Calculations on a Pca2_1 Hf0.5Zr0.5O2 (110) slab in vacuum (8 cation layers) (polar axis c, Hf and Zr in alternate planes, with 1 × (O added as a peroxide) on each face per 37 Å² cell) with r2SCAN+rVV10 (remark: not checked against measurements) yield a surface stress component parallel to the 5.06 Å lattice vector (positive = tensile) of -2.37 N/m, a surface stress in the in-plane direction orthogonal to the 5.06 Å edge of the surface cell (positive values tensile) of 2.81 N/m and a magnitude of the surface stress fxy (x along the 5.06 Å cell edge) of 0.01 N/m.